At the GGA-PBEsol level, ordered InSb0.25As0.75 in P3m1 shows an average nearest-neighbor distance of 2.654 Å, a lattice parameter along the a axis of 4.361 Å, a c lattice constant of 14.36 Å and an average In-site bond length (4 nearest neighbors) of 2.679 Å. According to GGA-PBEsol, the lanthanum scandium vanadium oxide La2ScVO6 in P4/mmm (in the La2ScAlO6 lattice) has an average nearest-neighbor distance of 2.090 Å and an average V-site bond length (6 nearest neighbors) of 1.933 Å.